* tantalum tungsten germanide Ta₂WGe₆ in No. 21, -3% [100] uniaxial strain: DFT (PBE) density of states within about 0.2 eV of the Fermi energy 0.314 states/eV per atom, total energy per atom referenced to zero strain 12.43 meV per atom, uniaxial stress (tension positive) -8.268 GPa
* wurtzite AlN in P63mc, -0.75% biaxial strain in the (0001) plane: DFT (r2SCAN) wavenumber of the lowest-lying optical phonon at the Brillouin zone centre (negative if imaginary) 246.8 1/cm, one-third of the trace of the high-frequency dielectric tensor 4.186, n_∞ (orientational average) 2.046, birefringence (n_e − n_o) 0.051; vs measured: unstrained AlN (P63mc): electronic permittivity 4.6; unstrained AlN (wurtzite, P63mc): refractive index 2.15 (300 K, infrared)
* CsRbZrF6 in P-3m1, +1.5% uniaxial strain along [1-100], other dimensions held: DFT (PBEsol) electron band mass 2.88 m_e
* Hg4MgSeTe4 in I-4, +0.75% uniaxial strain along [110]: DFT-LDA average volume per atom 32.6 A^3/atom
* Ga2AlP3 in P3m1, -2.4% uniaxial strain along [1-100]: GFN1-xTB (tight binding) total energy per atom referenced to zero strain 3.990 meV per atom, uniaxial stress (tension positive) -2.427 GPa
* Al₂AsSb in No. 115: DFT (PBEsol) average volume per atom 25.9 A^3/atom
* lead niobium ruthenium oxide Pb₂NbRuO₆ in No. 123, biaxially strained by -0.75% in the (001) plane: DFT (PBE) lattice parameter a 4.023 Å, lattice parameter c 8.058 Å, density 8.971 g cm⁻³, average nearest-neighbor distance ⟨d_NN⟩ 2.141 Å, minimum first-shell distance around Ru 2.011 Å, maximum distance from Ru to its first-shell neighbors 2.048 Å
* Zr₃GeO₈ in No. 121, +2.4% equibiaxial strain in (001), other strain components zero: GLLB-SC calculated band-gap energy 6.87 eV
* gallium aluminum tin oxide Ga₂Al₂SnO₈ in No. 12, biaxially strained by +2% in the (100) plane: DFT (PBEsol) average volume per atom 11.4 A^3/atom
* Mg₂GeO₄ (magnesium orthogermanate) in No. 164, +1.6% [112̄0] uniaxial strain: DFT (r2SCAN) (remark: doubtful) reciprocal of the direction-averaged inverse hole effective mass 7.089 m_e
* Ti3Co3Ge2Si in P-62m, -1% biaxial strain in the (0001) plane: DFT-LDA net spin moment 0.00 Bohr magnetons per atom
* indium gallium selenide In₅GaSe₆, 2D slab, isotropic in-plane strain of -1.5%: PBE0@PBE calculated band-gap energy 3.12 eV
* calcium strontium titanium oxide CaSrTi₂O₆ in No. 123: revTPSS (remark: doubtful: it includes the strain energy of another functional's geometry) formation energy from the elements -3.15 eV/atom
* CaPbTi2O6 in P4/mmm: revTPSS (remark: doubtful: it includes the strain energy of another functional's geometry) formation energy from the elements -2.73 eV/atom
* Te (tellurium) in No. 221, -3% [110] uniaxial strain: DFT-LDA density of states within about 0.2 eV of the Fermi energy 0.589 states/eV per atom, ⟨v_F⟩ 15.11 10⁵ m/s
* CaGdCuO4 in I4mm: MACE-MPA-0 (machine-learned potential) average volume per atom 12.2 A^3/atom